Computed values

A surface Rh atom (bonded to 9 Rh, and to C of the adsorbate; 0.1 Å above the adsorbate-free surface's top heavy atom; one of 2 alike) beside intact adsorbed Pt(MeCp)Me3 on bare Rh(111) slab (coverage 1.01 per nm²) was studied in RPBE ΔSCF on r2SCAN+rVV10 geometries (remark: its lab check passed, but had no case like this; partly dissociated, with a bond stretched by over 18%), where its BE(Rh 3d5/2) relative to the Fermi edge with single-line experimental calibration equals 306.90 eV and its Rh 3d5/2 binding energy shift relative to the substrate peak equals -0.32 eV.